Calculated properties

With r²SCAN, we obtain for Ta8W4AsS23 (space group Cm) an average volume per atom of 19.9 Å³ per atom.
Calculations on CaNiHf2O7 (space group Cmcm) with r2SCAN+rVV10 yield an average volume per atom of 10.9 Å³ per atom.
With HSE06, we obtain for Ag2MgHf3Se8 (space group R-3m) an average volume per atom of 25.2 Å³ per atom.
Calculations on Na6Li6MgO7 (space group R-3) with r2SCAN+rVV10 yield an average volume per atom of 11.3 Å³ per atom.